Calculations on Ba₃SrNb₂O₉ [P3̄m1] (+1% uniaxial strain along [11-20]) with GGA-PBEsol (remark: without LO-TO splitting) yield a top zone-centre optical mode of 818 cm^-1.

Experiment gives unstrained MnNi3 (Pm-3m) an ordered moment of 3.18 μB (powder, for Mn, ordered, W = 0.905, neutron diffraction). Calculations on L12 MnNi3 [Pm-3m] (+1.6% biaxial strain in the (001) plane) with rSCAN yield a mean density of states in a window of roughly ±0.2 eV centred on EF of 0.512 states/eV per atom, a Fermi-surface average of vF of 4.528 10⁵ m/s, a spin polarization around the Fermi energy of -30.96 % and a highest spin moment of any atom of 3.634 μB.